DFT results

When a neutral zirconium vacancy (VZr) in ZrCrB (space group P4/nmm, no. 129) (24 atoms/cell) is calculated with LAK (remark: doubtful), the net spin moment of the cell is 0.000 μB.
We ran r2SCAN on nickel replacing magnesium (NiMg) in cubic magnesium peroxide (1 out of 16) and found that its net spin moment of the cell is 2 μB and its largest spin moment on one atom is 1.646 μB.
When a neutral francium vacancy (VFr) in Fr2MgS2 (space group Ibam, no. 72) (30 atoms/cell) is calculated with PBEsol (remark: doubtful: the moment doesn't fit the electron count, so bands are partly filled on this k-mesh), the net spin moment of the cell is 0.524 μB and the largest spin moment on one atom is 0.067 μB.
When a neutral zinc vacancy (VZn) (site 2 of 4) in MgCdZn4S6 (space group P3m1, no. 156) (36 atoms/cell) is calculated with r2SCAN+D3(BJ) (remark: doubtful: the moment doesn't fit the electron count, so bands are partly filled on this k-mesh), the net spin moment of the cell is 1.75 μB and the largest spin moment on one atom is 0.336 μB.